Calculated properties

1. CaLaIr (space group #107): LDA (VWN) (remark: doubtful) density of electronic states g(E) within roughly 0.2 eV on either side of the Fermi level 0.677 states/eV per atom, Fermi velocity averaged over the Fermi surface 2.458 10⁵ m/s